Computed values

SiO2 (C2221) / DFT-r2SCAN (remark: signs depend on the cell's orientation) / piezoelectric matrix element d14 (strain-charge form): 0.3 pC/N / piezoelectric matrix element d25 (strain-charge form): 4.8 pC/N / piezoelectric matrix element d36 (strain-charge form): -1.7 pC/N
IrZrSb (F-43m) / DFT-r2SCAN (remark: signs depend on the cell's orientation) / piezoelectric matrix element d14 (strain-charge form): -3.2 pC/N
AgCuFe2O4 (P-6m2) / r²SCAN+U and HSE06 (remark: signs depend on the cell's orientation) / piezoelectric matrix element d22 (strain-charge form): 0.0 pC/N
CdAg2GeTe4 (I-4) / r²SCAN+rVV10 and r²SCAN (remark: signs depend on the cell's orientation) / piezoelectric matrix element d14 (strain-charge form): -7.7 pC/N / piezoelectric matrix element d15 (strain-charge form): -1.2 pC/N / piezoelectric matrix element d31 (strain-charge form): -1.0 pC/N / piezoelectric matrix element d36 (strain-charge form): 1.1 pC/N
Ti11Ba2O24 (P1) / DFT-r2SCAN (remark: signs depend on the cell's orientation) / piezoelectric matrix element d31 (strain-charge form): -0.9 pC/N / piezoelectric matrix element d32 (strain-charge form): 0.2 pC/N / piezoelectric matrix element d33 (strain-charge form): 2.6 pC/N / piezoelectric matrix element d34 (strain-charge form): -6.3 pC/N / piezoelectric matrix element d35 (strain-charge form): -2.6 pC/N / piezoelectric matrix element d36 (strain-charge form): -6.0 pC/N
Ba4SbAsO (I4mm) / r²SCAN+rVV10 and r²SCAN (remark: signs depend on the cell's orientation) / piezoelectric matrix element d15 (strain-charge form): 5.8 pC/N / piezoelectric matrix element d31 (strain-charge form): -2.6 pC/N / piezoelectric matrix element d33 (strain-charge form): 7.9 pC/N
HgSO4 (Pmn2_1) / DFT-r2SCAN (remark: signs depend on the cell's orientation) / piezoelectric matrix element d15 (strain-charge form): -29.4 pC/N / piezoelectric matrix element d24 (strain-charge form): -3.8 pC/N / piezoelectric matrix element d31 (strain-charge form): -7.0 pC/N / piezoelectric matrix element d32 (strain-charge form): -0.3 pC/N / piezoelectric matrix element d33 (strain-charge form): 10.2 pC/N
YIn(PO4)2 (I-4m2) / DFT-r2SCAN (remark: signs depend on the cell's orientation) / piezoelectric matrix element d15 (strain-charge form): 2.8 pC/N / piezoelectric matrix element d31 (strain-charge form): 0.2 pC/N
Mg4B6O12Se (I-43m) / DFT-r2SCAN (remark: signs depend on the cell's orientation) / piezoelectric matrix element d14 (strain-charge form): 5.5 pC/N
ZnMgTe2 (P3m1) / r²SCAN+rVV10 and r²SCAN (remark: signs depend on the cell's orientation) / piezoelectric matrix element d15 (strain-charge form): -5.6 pC/N / piezoelectric matrix element d22 (strain-charge form): 4.3 pC/N / piezoelectric matrix element d31 (strain-charge form): -1.1 pC/N / piezoelectric matrix element d33 (strain-charge form): 1.4 pC/N
VP2O7 (P2_1) / r²SCAN+U and HSE06 (remark: signs depend on the cell's orientation) / piezoelectric matrix element d14 (strain-charge form): 0.6 pC/N / piezoelectric matrix element d16 (strain-charge form): 1.3 pC/N / piezoelectric matrix element d21 (strain-charge form): -2.3 pC/N / piezoelectric matrix element d22 (strain-charge form): 3.6 pC/N / piezoelectric matrix element d23 (strain-charge form): -5.8 pC/N / piezoelectric matrix element d25 (strain-charge form): -3.3 pC/N
MnZnSe2 (P3m1) / r²SCAN and PBEsol+U (remark: signs depend on the cell's orientation) / piezoelectric matrix element d15 (strain-charge form): 3.7 pC/N / piezoelectric matrix element d22 (strain-charge form): -1.8 pC/N / piezoelectric matrix element d31 (strain-charge form): 0.9 pC/N / piezoelectric matrix element d33 (strain-charge form): -1.3 pC/N
Li10B14O25Cl2 (F23) / DFT-r2SCAN (remark: signs depend on the cell's orientation) / piezoelectric matrix element d14 (strain-charge form): 1.3 pC/N
MgBe2Se3 (Cc) / DFT-r2SCAN (remark: signs depend on the cell's orientation) / piezoelectric matrix element d31 (strain-charge form): -0.1 pC/N / piezoelectric matrix element d32 (strain-charge form): -0.2 pC/N / piezoelectric matrix element d33 (strain-charge form): 0.0 pC/N / piezoelectric matrix element d35 (strain-charge form): -1.5 pC/N
ZrSrGe2O7 (C2) / DFT-r2SCAN (remark: signs depend on the cell's orientation) / piezoelectric matrix element d34 (strain-charge form): -13.4 pC/N / piezoelectric matrix element d36 (strain-charge form): 4.5 pC/N
SrCa3Ge2 (Pmc21) / DFT-r2SCAN (remark: signs depend on the cell's orientation) / piezoelectric matrix element d15 (strain-charge form): 10.5 pC/N / piezoelectric matrix element d24 (strain-charge form): -5.7 pC/N / piezoelectric matrix element d31 (strain-charge form): 2.3 pC/N / piezoelectric matrix element d32 (strain-charge form): -6.9 pC/N / piezoelectric matrix element d33 (strain-charge form): 6.3 pC/N
Al2RuTi (F-43m) / DFT-r2SCAN (remark: signs depend on the cell's orientation) / piezoelectric matrix element d14 (strain-charge form): -2.6 pC/N
CrMnLaCaO6 (Pc) / r²SCAN+U and HSE06 (remark: signs depend on the cell's orientation) / piezoelectric matrix element d11 (strain-charge form): 1.6 pC/N / piezoelectric matrix element d12 (strain-charge form): -0.7 pC/N / piezoelectric matrix element d13 (strain-charge form): -1.1 pC/N / piezoelectric matrix element d15 (strain-charge form): -0.5 pC/N / piezoelectric matrix element d24 (strain-charge form): 0.4 pC/N / piezoelectric matrix element d26 (strain-charge form): 0.0 pC/N
weberite-type TaY3O7 (C222_1) / DFT-r2SCAN (remark: signs depend on the cell's orientation) / piezoelectric matrix element d14 (strain-charge form): -1.2 pC/N / piezoelectric matrix element d25 (strain-charge form): 0.3 pC/N / piezoelectric matrix element d36 (strain-charge form): -3.5 pC/N
In3PS3 (Pmn2_1) / r²SCAN+rVV10 and r²SCAN (remark: signs depend on the cell's orientation) / piezoelectric matrix element d15 (strain-charge form): -5.3 pC/N / piezoelectric matrix element d24 (strain-charge form): -19.8 pC/N / piezoelectric matrix element d31 (strain-charge form): 1.4 pC/N / piezoelectric matrix element d32 (strain-charge form): -3.1 pC/N / piezoelectric matrix element d33 (strain-charge form): 2.0 pC/N
CuNd3SiS7 (P6_3) / DFT-r2SCAN (remark: signs depend on the cell's orientation) / piezoelectric matrix element d14 (strain-charge form): -1.9 pC/N / piezoelectric matrix element d15 (strain-charge form): -6.2 pC/N / piezoelectric matrix element d31 (strain-charge form): -5.9 pC/N / piezoelectric matrix element d33 (strain-charge form): 11.7 pC/N
CdLi2SiO4 (Pmn2_1) / DFT-r2SCAN (remark: signs depend on the cell's orientation) / piezoelectric matrix element d15 (strain-charge form): -6.9 pC/N / piezoelectric matrix element d24 (strain-charge form): -13.4 pC/N / piezoelectric matrix element d31 (strain-charge form): -5.3 pC/N / piezoelectric matrix element d32 (strain-charge form): -3.3 pC/N / piezoelectric matrix element d33 (strain-charge form): 9.4 pC/N
Fe3B7O14 (Cc) / r²SCAN+U and HSE06 (remark: signs depend on the cell's orientation) / piezoelectric matrix element d31 (strain-charge form): -0.1 pC/N / piezoelectric matrix element d32 (strain-charge form): -0.2 pC/N / piezoelectric matrix element d33 (strain-charge form): -1.4 pC/N / piezoelectric matrix element d35 (strain-charge form): 0.2 pC/N
Be3Mn4Si3O12Se (P-43n) / r²SCAN+U and HSE06 (remark: signs depend on the cell's orientation) / piezoelectric matrix element d14 (strain-charge form): 3.5 pC/N
GaNiLa3S7 (P6_3) / r²SCAN and HSE06 (remark: signs depend on the cell's orientation) / piezoelectric matrix element d14 (strain-charge form): -1.9 pC/N / piezoelectric matrix element d15 (strain-charge form): 2.5 pC/N / piezoelectric matrix element d31 (strain-charge form): 22.3 pC/N / piezoelectric matrix element d33 (strain-charge form): -60.2 pC/N
LiInP2O7 (P21) / DFT-r2SCAN (remark: signs depend on the cell's orientation) / piezoelectric matrix element d34 (strain-charge form): 1.6 pC/N / piezoelectric matrix element d36 (strain-charge form): -1.0 pC/N
InAgGeSe4 (I-4) / r²SCAN+rVV10 and r²SCAN (remark: signs depend on the cell's orientation) / piezoelectric matrix element d14 (strain-charge form): -8.2 pC/N / piezoelectric matrix element d15 (strain-charge form): -1.3 pC/N / piezoelectric matrix element d31 (strain-charge form): 4.0 pC/N / piezoelectric matrix element d36 (strain-charge form): -18.1 pC/N
Ga2ZnTe3S (P1) / r²SCAN+rVV10 and r²SCAN (remark: signs depend on the cell's orientation) / piezoelectric matrix element d21 (strain-charge form): -1.3 pC/N / piezoelectric matrix element d22 (strain-charge form): 1.8 pC/N / piezoelectric matrix element d23 (strain-charge form): -0.3 pC/N / piezoelectric matrix element d24 (strain-charge form): -0.6 pC/N / piezoelectric matrix element d25 (strain-charge form): -1.4 pC/N / piezoelectric matrix element d26 (strain-charge form): -0.7 pC/N
SnGeO4 (I41md) / DFT-r2SCAN (remark: signs depend on the cell's orientation) / piezoelectric matrix element d15 (strain-charge form): 1.1 pC/N / piezoelectric matrix element d31 (strain-charge form): 0.4 pC/N / piezoelectric matrix element d33 (strain-charge form): -0.4 pC/N
TiIn2CaO6 (R3) / DFT-r2SCAN (remark: signs depend on the cell's orientation) / piezoelectric matrix element d11 (strain-charge form): -5.0 pC/N / piezoelectric matrix element d14 (strain-charge form): 8.5 pC/N / piezoelectric matrix element d15 (strain-charge form): -5.9 pC/N / piezoelectric matrix element d22 (strain-charge form): -1.9 pC/N / piezoelectric matrix element d31 (strain-charge form): 0.1 pC/N / piezoelectric matrix element d33 (strain-charge form): -2.5 pC/N
Fe3Ni2P6TeO24 (R3) / r²SCAN+U and HSE06 (remark: signs depend on the cell's orientation) / piezoelectric matrix element d11 (strain-charge form): -0.7 pC/N / piezoelectric matrix element d14 (strain-charge form): 0.3 pC/N / piezoelectric matrix element d15 (strain-charge form): 0.3 pC/N / piezoelectric matrix element d22 (strain-charge form): -1.4 pC/N / piezoelectric matrix element d31 (strain-charge form): 0.3 pC/N / piezoelectric matrix element d33 (strain-charge form): 1.4 pC/N
FeAsP (Pmn2_1) / DFT-r2SCAN (remark: signs depend on the cell's orientation) / piezoelectric matrix element d15 (strain-charge form): -1.9 pC/N / piezoelectric matrix element d24 (strain-charge form): -0.1 pC/N / piezoelectric matrix element d31 (strain-charge form): -0.5 pC/N / piezoelectric matrix element d32 (strain-charge form): -0.1 pC/N / piezoelectric matrix element d33 (strain-charge form): 0.0 pC/N